First-principles data

Within transition-state theory on r2SCAN+rVV10, HfCl4 adsorbed on a full inhibitor layer of pyrrole (bound by pyrrole → C4H4N* + ½ H2; 4.7 per nm²), less one molecule per cell, on clean (110) facet of W (supercell area 1.48 nm², p_gas = 10 Pa) (remark: not checked against measurements; with estimated vibrations) is found to have a log10(θ) at adsorption-desorption equilibrium for the intact molecule, 250 °C, reactions ignored of -0.2.
Within transition-state theory on optB88-vdW//r2SCAN+rVV10, tetrakis(dimethylamido)hafnium adsorbed on a full inhibitor layer of butylphosphonic acid (bound by BuPO3H2 + OH* → PC4H10O3* + H2O; 3.4 per nm²) on a-SiO₂ slab with 4.1 surface OH per nm² (supercell area 1.45 nm², p_gas = 10 Pa) (remark: not checked against measurements; one patch of a glass that a learned potential made; the slab has a lower form; with estimated vibrations) is found to have a log10(θ) at adsorption-desorption equilibrium for the intact molecule, 250 °C, reactions ignored of -6.5.
Within transition-state theory on optB88-vdW//r2SCAN+rVV10, RuO4 adsorbed on a full inhibitor layer of 1,2,4-triazole (bound by triazole → C2H3N3*; 3.8 per nm²) on clean (0001) facet of Ru (supercell area 1.57 nm², p_gas = 10 Pa) (remark: not checked against measurements; with estimated vibrations) is found to have a log10(θ) at adsorption-desorption equilibrium for the intact molecule, 250 °C, reactions ignored of 0.0.
Mo(CO)6 adsorbed on a full inhibitor layer of HCOOH (bound by HCOOH + OH* → CHO2* + H2O; 4.5 per nm²) on a-Al₂O₃ slab with 7.2 surface OH per nm² (supercell area 1.11 nm², p_gas = 10 Pa) was studied in transition-state theory on ωB97M-V//r2SCAN+rVV10 (remark: not checked against measurements; one patch of a glass that a learned potential made; the slab has a lower form; with estimated vibrations), where its log10(θ) at adsorption-desorption equilibrium for the intact molecule, 250 °C, reactions ignored equals -7.1.
Tricarbonyl(1,3-cyclohexadiene)ruthenium adsorbed on a full inhibitor layer of acetic acid (bound by AcOH + NH2* → C2H3O2* + NH3; 4.3 per nm²), less one molecule per cell, on amorphous Si₃N₄ with 4.3 NH₂ and 4.3 NH per 100 Å² of surface (supercell area 1.16 nm², p_gas = 10 Pa) was studied in transition-state theory on optB88-vdW//r2SCAN+rVV10 (remark: not checked against measurements; one patch of a glass that a learned potential made; the slab has a lower form; with estimated vibrations), where its log10(θ) at adsorption-desorption equilibrium for the intact molecule, 250 °C, reactions ignored equals -5.6.
Within transition-state theory on optB88-vdW//r2SCAN+rVV10, tetrakis(tert-butoxo)hafnium adsorbed on a full inhibitor layer of ethanol (bound by EtOH → C2H5O* + ½ H2; 4.7 per nm²), less one molecule per cell, on bare Cu(111) (1.48 nm² cell, gas at 10 Pa) (remark: not checked against measurements; with estimated vibrations) is found to have a log10(θ) at adsorption-desorption equilibrium for the intact molecule, 250 °C, reactions ignored of -5.9.
Trimethylindium adsorbed on clean (100) surface of TiN (supercell area 1.16 nm², p_gas = 10 Pa) was studied in transition-state theory on optB88-vdW//r2SCAN+rVV10 (remark: not checked against measurements), where its log10(θ) at adsorption-desorption equilibrium for the intact molecule, 250 °C, reactions ignored equals -2.6.
Within transition-state theory on optB88-vdW//r2SCAN+rVV10, bis(cyclopentadienyl)dihydridomolybdenum adsorbed on a full inhibitor layer of aniline (bound by aniline → C6H6N* + ½ H2; 2.6 per nm²), less one molecule per cell, on clean (110) facet of Mo (supercell area 1.54 nm², p_gas = 10 Pa) (remark: not checked against measurements; with estimated vibrations) is found to have a log10(θ) at adsorption-desorption equilibrium for the intact molecule, 250 °C, reactions ignored of 0.0.
MoCl5 adsorbed on a full inhibitor layer of butanethiol (bound by BuSH → C4H9S* + H*; 0.8 per nm²) on bare a-HfO₂ (supercell area 1.19 nm², p_gas = 10 Pa) was studied in transition-state theory on optB88-vdW//r2SCAN+rVV10 (remark: not checked against measurements; one patch of a glass that a learned potential made; with estimated vibrations), where its log10(θ) at adsorption-desorption equilibrium for the intact molecule, 400 °C, reactions ignored equals 0.0.